First-principles data

Crystal & Space group & System & Theory & Remark & Result \\
\hline
Ni2MnFe & P4/mmm & 1 + 1 superlattice & RPA@PBEsol & not the ground state; doubtful: it includes the strain energy of another functional's geometry & E$_{form}$ 0.0 eV/atom \\
FeRuAlP & Pmm2 & (1+1) SL & SevenNet-l3i5 (machine-learned potential) & - & cell volume per atom 13 Å³ per atom \\